Computed values

ωB97M-V/SMD//B3LYP-D4 run on aqueous cleavage of the Sn-O bond of Sn(CH3)(OH)2-OSn(OH)2CH3 (a cluster model of a tin-oxo resist) by acetic acid, 3 further explicit waters, etchant at 1 mol/L, a path on which the metal first binds the new group (remark: this method missed its lab check; the vibrations don't confirm a saddle; includes the metal's uptake of water; the metal may hold too few waters; forms with a further bridge, which can be much lower, were left out) finished: Gibbs energy of the first transition state relative to the separated reactants (Sn-O forms and H transfer, 25 °C) = -9.8 kJ/mol
BEEF-vdW on rescaled rev-vdW-DF2 geometries run on H in place of one W atom 1.5 Å below the W(100) surface, H sits at the side of the vacancy, whose formation is included (remark: the same calculation in rev-vdW-DF2 missed its lab check on pure metals; metastable, as a structure with a displaced host atom lies over 1 eV lower) finished: substitution energy (H taken from gaseous ½ H2, W returned to solid W) = 2.32 eV, segregation energy (from the like site 4.6 Å deep, negative if this site is favored) = -1.33 eV